DFT results

HSE06 gives Cs2KInBr2Cl2 in P2/m, no. 10 (remark: doubtful: it includes the strain energy of another functional's geometry) an E_mix (ref. Cs2KInBr4 and Cs2KInCl4, both P2/m) of 8.934 meV per atom. revTPSS predicts that Cs2KInBr3Cl in Pm, no. 6 (remark: doubtful: it includes the strain energy of another functional's geometry) has an E_mix (ref. Cs2KInBr4 and Cs2KInCl4, both P2/m) of 1.010 meV per atom.